DFT results

Calculations on Nd2Rh4In3 (space group Cmce) with r2SCAN yield an E_form of -0.69 eV per atom.
Calculations on Ta2PtS7 (space group C2/m) with r²SCAN+D4 yield an E_form of -0.87 eV per atom.
With r2SCAN, we obtain for CdIn2SnP4 (space group I-42m) an E_form of -0.28 eV per atom.
Calculations on ordered Mg0.8Cd0.2Se (space group I-4) with r²SCAN+rVV10 yield an E_form of -1.30 eV per atom.
With r²SCAN+rVV10, we obtain for Pb2SeBr2 (space group P-3m1) an E_form of -0.87 eV per atom.
Calculations on Ba3Rh4Sn4 (space group I-43m) with r2SCAN yield an E_form of -0.67 eV per atom.
Calculations on Er3Ni6Si2 (space group Im-3m) with r2SCAN yield an E_form of -0.70 eV per atom.
Calculations on Hf4GaSi (space group P4/mcc) with r2SCAN yield an E_form of -0.63 eV per atom.
Calculations on PbNb2O6 (space group C2/c) with HSE06 yield an E_form of -2.44 eV per atom.
Calculations on LaCd3As3 (space group Cmcm) with r2SCAN yield an E_form of -0.69 eV per atom.
With r2SCAN, we obtain for NiSi64 (space group R-3m) an E_form of 0.01 eV per atom.
Calculations on NbNiGe (space group Pnma) with PBEsol yield an E_form of -0.57 eV per atom.
Calculations on K16PbSi7Se8S16 (space group Cm) with r²SCAN+rVV10 yield an E_form of -1.20 eV per atom.
Calculations on Hf2Zr2Co2In5 (space group Pbam) with r2SCAN yield an E_form of -0.36 eV per atom.
With r2SCAN, we obtain for ScPd2In2 (space group P-3m1) an E_form of -0.74 eV per atom.
With r2SCAN, we obtain for Mo3N2 (space group Immm) an E_form of -0.37 eV per atom.
Calculations on Tl2Re3Se6 (space group C2/c) with r²SCAN+rVV10 yield an E_form of -0.49 eV per atom.
Calculations on CaIn3 (space group Pm-3m) with r²SCAN+rVV10 yield an E_form of -0.42 eV per atom.
With r2SCAN, we obtain for Zr2Tc3Si4 (space group C2/c) an E_form of -0.82 eV per atom.
With r2SCAN, we obtain for Zr2CoP (space group P21/m) an E_form of -0.96 eV per atom.
With r²SCAN+rVV10, we obtain for Ce2CdSb4 (space group P-4m2) an E_form of -0.85 eV per atom.
With r2SCAN, we obtain for Hf2Nb2Rh (space group I4/mmm) an E_form of -0.40 eV per atom.
With r²SCAN+rVV10, we obtain for CuAlTeS (space group I212121) an E_form of -0.61 eV per atom.
Calculations on Zn3N2 (space group Ia-3) (NSP calculation) with r2SCAN yield an E_form of -0.02 eV per atom. When Zn3N2 (cubic, Ia-3) is measured, the formation enthalpy is -0.0468 eV/atom (298 K).